With DFT (LDA), we obtain for Ag2TlInI4 (No. 97) (remark: doubtful: it includes the strain energy of another functional's geometry) a mixing enthalpy with respect to I4/mcm AgTlI2 and I4/mcm AgInI2 of 0.221 meV atom⁻¹.